Compound & Space group & Method & Electronic density of states near the Fermi level (within about 0.4 eV) [states/eV per atom] \\
\hline
tetragonal PtPd₆Ag & P4/mmm & DFT (PBEsol) & 1.482 \\
tetragonal CuAuSn & I4/mmm & DFT-LDA & 0.303 \\